Computed values

| formula | system | functional | remark | reaction energy of ligand uptake [eV] |
|---|---|---|---|---|
| fluorinated (-111) facet of m-HfO2 carrying 18.3 F per square nanometre | reaction Hf(NMe2)3* + F* + HNMe2(g) → Hf(NMe2)4* + HF(g) at a top Hf atom (originally bonded to 6 F; already out on the surface, 6.3 Å from its lattice site), 1.31 nm² cell of a rebuilt version of the surface | ωB97M-V//r²SCAN+rVV10 | not checked against measurements; includes a rearrangement of the surface; the surface has many rebuilt forms, and lower ones may exist; the surface is metastable, as it has a lower form | 0.57 |